Simulation summary

rev-vdW-DF2 gives the elementary step RuCl4* + AlCl2* → AlCl3* + RuCl3* on Al-terminated RuAl(100) (remark: this method missed its lab check; the saddle is only one stage's, and another may be higher; DFT didn't follow the whole path) an E$_a$ relative to separately adsorbed reactants of 0.28 eV.
r2SCAN+rVV10 predicts that pyridine adsorbed on bare C54-TiSi2(001) (coverage 0.64 per nm², intact) (remark: the thin slab distorts; the surface is metastable, as it has a lower form) has a Bader charge on the adsorbate (net, positive for electron loss) of -1.45 e and a change in work function on adsorption (ΔΦ) of -0.29 eV.